Calculations on Na2Cd2AsP in P-4m2 with WC yield a mixing enthalpy with respect to F$\bar{4}$3m NaCdAs and F$\bar{4}$3m NaCdP of 2.946 meV/atom.